Calculated properties

Task: estimate the r2SCAN result for an O atom (bonded to 2 In and 1 Ga; 3.86 Å from the defect) at interstitial H (charge +1; as a hydroxyl; nearest metals In at 2.4 Å, Zn at 2.6 Å, In at 2.6 Å, In at 2.9 Å and Ga at 3.0 Å) in amorphous In-Ga-Zn oxide (In:Ga:Zn = 3:1:1) (remark: not checked against measurements; a learned potential made the glass; without the cell's charged background, about 0.2 eV higher per unit of positive charge; with the core hole its sign may differ).
Answer: initial-state O 1s binding-energy shift (relative to its element's mean in the defect-free film) 0.11 eV and initial-state O 1s binding-energy shift (relative to the same atom without the defect) 0.08 eV

Task: estimate the r2SCAN result for an O atom (bonded to 4 In; 3.64 Å from the defect) at interstitial H (charge -1; as a hydroxyl; nearest metals In at 2.4 Å, In at 2.7 Å, In at 2.8 Å, Ga at 2.9 Å and In at 3.4 Å) in amorphous In-Ga-Zn-O (In:Ga:Zn = 10:1:1) (remark: not checked against measurements; a learned potential made the glass; the structure isn't a minimum in HSE06; it may ionize in a larger cell; metals trap two of the electrons, and in HSE06 such forms are almost never as stable as charge +1; includes a lasting rearrangement of the glass; without the cell's charged background, about 0.2 eV higher per unit of positive charge; with the core hole its sign may differ).
Answer: initial-state O 1s binding-energy shift (relative to its element's mean in the defect-free film) 0.38 eV and initial-state O 1s binding-energy shift (relative to the same atom without the defect) 0.13 eV

Q: What does r2SCAN give for an O atom (bonded to 1 In and 2 Ga; 2.91 Å from the defect) at an O vacancy (charge +2; the missing O was bonded to 2 Ga and 2 Zn; nearest metals Ga at 2.1 Å, Zn at 2.2 Å, Zn at 2.5 Å, Ga at 2.6 Å and Ga at 3.4 Å) in amorphous In-Ga-Zn-O (In:Ga:Zn = 1:2:1) (remark: not checked against measurements; a learned potential made the glass; without the cell's charged background, about 0.2 eV higher per unit of positive charge; with the core hole its sign may differ)?
A: The initial-state O 1s binding-energy shift (relative to its element's mean in the defect-free film) is 0.43 eV and the initial-state O 1s binding-energy shift (relative to the same atom without the defect) is 0.07 eV.

Q: What does r2SCAN give for an O atom (bonded to 4 Zn; 3.07 Å from the defect) at interstitial H (charge +1; as a hydroxyl; nearest metals Ga at 2.4 Å, Zn at 2.5 Å, Zn at 2.5 Å, Zn at 2.7 Å and Zn at 2.7 Å) in Ga-Zn-O in the amorphous phase (Ga:Zn at. ratio 1:2) (remark: not checked against measurements; a learned potential made the glass; includes a lasting rearrangement of the glass; without the cell's charged background, about 0.2 eV higher per unit of positive charge; with the core hole its sign may differ)?
A: The initial-state O 1s binding-energy shift (relative to its element's mean in the defect-free film) is -0.32 eV and the initial-state O 1s binding-energy shift (relative to the same atom without the defect) is -0.09 eV.

Task: estimate the r2SCAN result for an O atom (bonded to 2 In and 2 Zn; 3.32 Å from the defect) at an O vacancy (charge 0; the missing O was bonded to 2 In and 2 Zn; nearest metals Zn at 1.7 Å, In at 1.8 Å, In at 2.1 Å, Zn at 2.3 Å and Zn at 3.0 Å) in In-Zn-O in the amorphous phase (In:Zn at. ratio 1:1) (remark: not checked against measurements; a learned potential made the glass; with the core hole its sign may differ).
Answer: initial-state O 1s binding-energy shift (relative to its element's mean in the defect-free film) -0.15 eV and initial-state O 1s binding-energy shift (relative to the same atom without the defect) 0.05 eV

Q: What does r2SCAN give for an O atom (bonded to 1 In and 3 Ga; 2.84 Å from the defect) at an O vacancy holding one H (charge -1; as H on metal; the missing O was bonded to 3 In and 1 Ga; nearest metals Ga at 1.8 Å, In at 2.2 Å, In at 2.4 Å, In at 2.7 Å and Ga at 2.8 Å) in amorphous In-Ga oxide (In:Ga = 1:2) (remark: not checked against measurements; a learned potential made the glass; metals trap two of the electrons, and in HSE06 such forms are almost never as stable as charge +1; includes a lasting rearrangement of the glass; without the cell's charged background, about 0.2 eV higher per unit of positive charge; with the core hole its sign may differ)?
A: The initial-state O 1s binding-energy shift (relative to its element's mean in the defect-free film) is 0.13 eV and the initial-state O 1s binding-energy shift (relative to the same atom without the defect) is 0.07 eV.

Q: What does r2SCAN give for an O atom (bonded to 2 Ga and 1 Zn; 3.83 Å from the defect) at an O vacancy with one H 3.9 Å away (charge -1; as H on metal; the missing O was bonded to 1 Ga and 3 Zn; the metals nearest to the vacant site are Ga at 1.6 Å, Zn at 1.6 Å, Ga at 2.0 Å, Ga at 3.2 Å and Ga at 3.3 Å) in amorphous In-Ga-Zn-O (In:Ga:Zn = 1:3:2) (remark: not checked against measurements; a learned potential made the glass; it may ionize in a larger cell; metals trap two of the electrons, and in HSE06 such forms are almost never as stable as charge +1; without the cell's charged background, about 0.2 eV higher per unit of positive charge; with the core hole its sign may differ)?
A: The initial-state O 1s binding-energy shift (relative to its element's mean in the defect-free film) is -0.32 eV and the initial-state O 1s binding-energy shift (relative to the same atom without the defect) is -0.11 eV.

Q: What does r2SCAN give for an O atom (bonded to 3 Ga; 3.86 Å from the defect) at an O vacancy with one H 3.0 Å away (charge -1; as H on metal; the missing O was bonded to 3 Ga; the metals nearest to the vacant site are Ga at 1.4 Å, Ga at 1.7 Å, Ga at 2.2 Å, Ga at 3.5 Å and Ga at 3.5 Å) in amorphous In-Ga oxide (In:Ga = 1:5) (remark: not checked against measurements; a learned potential made the glass; metals trap two of the electrons, and in HSE06 such forms are almost never as stable as charge +1; includes a lasting rearrangement of the glass; without the cell's charged background, about 0.2 eV higher per unit of positive charge; with the core hole its sign may differ)?
A: The initial-state O 1s binding-energy shift (relative to its element's mean in the defect-free film) is 0.53 eV and the initial-state O 1s binding-energy shift (relative to the same atom without the defect) is -0.06 eV.